According to transition-state theory on rev-vdW-DF2//r2SCAN+rVV10, the reaction O-H* + Ru(tmm)(CO)3 → O-Ru(CO)3(tmm·H)* (Ru(tmm)(CO)3 = tricarbonyl(trimethylenemethane)ruthenium) at a full inhibitor layer of butylphosphonic acid (bound by BuPO3H2 + OH* → PC4H10O3* + H2O; 3.4 per nm²) on amorphous SiO2 with 4.1 OH per nm² (1.45 nm² cell, gas at 10 Pa) (remark: not checked against measurements; a structure isn't fully relaxed; from a constrained structure, not a true saddle; one patch of a glass that a learned potential made; the slab has a lower form; with estimated vibrations) has a log10 of the rate constant of the reaction from the adsorbed state in s⁻¹ (250 °C) of -23.0.
At the transition-state theory on rev-vdW-DF2//r2SCAN+rVV10 level, the reaction MoOF4 → MoOF3* + F* (opening one of the surface's Si-N bonds) on amorphous Si3N4 film surface with NH2 and NH site densities of 4.3 and 4.3 nm⁻², respectively (lateral cell area 1.16 nm², under 10 Pa of gas) (remark: this method missed its lab check on sticking probabilities; an electron probably moves on adsorption; its edge-sharing tetrahedra may be unusually reactive; one patch of a glass that a learned potential made; the slab has a lower form) shows a log10 of the rate constant of the reaction from the adsorbed state in s⁻¹ (250 °C) of 6.4.